{"compound": "WHf2TaO8", "space_group": "Cmm2, No. 35", "method": "r2SCAN", "DOS near EF (about ±0.4 eV) [states/eV per atom]": 0.538}
{"compound": "ordered PdIn1.5Al0.5", "space_group": "Cmmm, No. 65", "method": "AM05", "DOS near EF (about ±0.4 eV) [states/eV per atom]": 0.391}
{"compound": "ReV3S4Se4", "space_group": "P3m1, No. 156", "system": "at p = 4 GPa", "method": "PBE+D3(BJ)", "DOS near EF (about ±0.4 eV) [states/eV per atom]": 0.629, "spin polarization near EF [%]": -10.94, "largest local magnetic moment (spin contribution) [Bohr magnetons]": 0.693}
{"compound": "ordered NiGe0.125Si0.875", "space_group": "Cm, No. 8", "method": "r2SCAN", "DOS near EF (about ±0.4 eV) [states/eV per atom]": 0.260}
{"compound": "Zn17Y2", "space_group": "R-3m, No. 166", "system": "-1.2% [0001] uniaxial strain", "method": "LDA", "DOS near EF (about ±0.4 eV) [states/eV per atom]": 0.228}
{"compound": "PtRh5B6", "space_group": "R32, No. 155", "method": "LDA", "DOS near EF (about ±0.4 eV) [states/eV per atom]": 0.239}
{"compound": "VO", "space_group": "I4/mmm", "system": "at 8 GPa", "method": "RPBE", "DOS near EF (about ±0.4 eV) [states/eV per atom]": 0.499, "largest local magnetic moment (spin contribution) [Bohr magnetons]": 1.966}
{"compound": "aluminum (Al)", "space_group": "I4/mmm, No. 139", "method": "LDA", "DOS near EF (about ±0.4 eV) [states/eV per atom]": 0.385, "ω_max(Γ) of the simulation cell [cm-1]": 361.6}
{"compound": "Zr4S5SeTe2", "space_group": "P3m1", "system": "at 2 GPa", "method": "r²SCAN+D3(BJ)", "DOS near EF (about ±0.4 eV) [states/eV per atom]": 0.351}
{"compound": "CoMnS", "space_group": "F-43m, No. 216", "method": "PBE", "DOS near EF (about ±0.4 eV) [states/eV per atom]": 0.644, "spin polarization near EF [%]": 94.31, "largest local magnetic moment (spin contribution) [Bohr magnetons]": 3.199}
{"compound": "LaCeCu2Sn2", "space_group": "P-6m2", "method": "PBEsol", "remark": "doubtful", "DOS near EF (about ±0.4 eV) [states/eV per atom]": 1.310, "spin polarization near EF [%]": 45.10}
{"compound": "Mn3RuO8", "space_group": "Pm, No. 6", "system": "-0.8% [100] uniaxial strain", "method": "PBEsol", "remark": "not the ground state; doubtful", "DOS near EF (about ±0.4 eV) [states/eV per atom]": 0.263, "spin polarization near EF [%]": 35.25, "largest local magnetic moment (spin contribution) [Bohr magnetons]": 2.455}
{"compound": "Cr2Mo4CN5", "space_group": "P3m1, No. 156", "method": "r2SCAN", "DOS near EF (about ±0.4 eV) [states/eV per atom]": 0.522}
{"compound": "GaB12C2", "space_group": "R-3m, No. 166", "method": "PBE", "DOS near EF (about ±0.4 eV) [states/eV per atom]": 0.126}
{"compound": "Ta3Nb4N7", "space_group": "I4mm", "method": "WC", "DOS near EF (about ±0.4 eV) [states/eV per atom]": 0.456}
{"compound": "Sn2VMoSe8", "space_group": "P2/m, No. 10", "system": "at p = 2 GPa", "method": "LDA", "DOS near EF (about ±0.4 eV) [states/eV per atom]": 0.543}